First-principles data

Sc3Al2N5 (space group R-3m), -3% biaxial strain in the (0001) plane by PET-OMat-S (machine-learned potential) → volume 9.8 A^3/atom
copper aluminum ditelluride (CuAlTe$_2$) (space group P3m1), -0.5% biaxial strain parallel to (0001) by GGA-PBEsol → E$_{strain}$ 0.528 meV/atom, avg. in-plane stress (+ = tension) -0.572 GPa
GeBi$_2$Te$_4$, atomically thin sheet by r²SCAN → conduction band minimum below the vacuum level 4.13 eV
CdZn$_2$S$_3$ (space group P3m1), +1.2% biaxial strain parallel to (0001) by Stillinger-Weber (force field) → volume 21.6 A^3/atom
ZrSi3O8 (space group Fmm2) by r²SCAN (remark: doubtful) → orientationally averaged effective hole mass (harmonic average) 2.004 m_e
TaCrN$_2$ (space group P$\bar{3}$m1), at the lattice parameters of TaMoN$_2$ by PW91 → total magnetic moment per atom 0.34 μB per atom
Au$_5$Ag$_2$ (space group R$\bar{3}$m), -1.5% biaxial strain parallel to (0001) by GGA-PBE → out-of-plane strain ε$_⊥$ for the (0001) orientation 1.590 %
titanium trifluoride (TiF$_3$), atomically thin sheet, in-plane strain: +1%, biaxial by r²SCAN → conduction band minimum below the vacuum level 4.80 eV
GaAlO$_3$ (space group Cm) by GGA-PBE → volume 10.3 A^3/atom
TiNbCSi (space group R3m), at 6 GPa by r²SCAN → cell length a 3.043 angstrom, lattice constant c 19.73 angstrom, volumetric mass density 5.694 g cm⁻³, average nearest-neighbor distance 2.264 angstrom, avg. NN distance at the Nb site (3 neighbors) 2.177 angstrom
ZrNbO2 (space group P-6) by GGA-PBE → N(E) within ~0.4 eV of E$_F$ 0.496 states/eV per atom
HfZrTi$_2$Ir$_4$Si$_4$ (space group Pm), applied [100]–[010] shear of +4.5% by GGA-PBE → N(E) within ~0.4 eV of E$_F$ 0.601 states/eV per atom, E$_{strain}$ 10.86 meV/atom, shear stress component 5.036 GPa
PbSnSSe (space group Pmm2), -3% uniaxial deformation along [001] by DFT-LDA → computed bandgap 0.00 eV
TbNiGa$_4$ (space group Cmcm) by GGA-PBE → cell length a 4.116 angstrom, b-axis length 15.35 angstrom, lattice constant c 6.585 angstrom
HfSnSe$_4$ (space group P2/m) by PBE+D3(BJ) → N(E) within ~0.2 eV of E$_F$ 0.222 states/eV per atom, Drude plasma energy ħω_p averaged over directions 1.759 eV, (ρλ)_avg over directions 60.11 10⁻¹⁶ Ω m²
HfZrSnSe6 (space group P3m1) by GGA-PBE → E$_{form}$ -0.74 eV/atom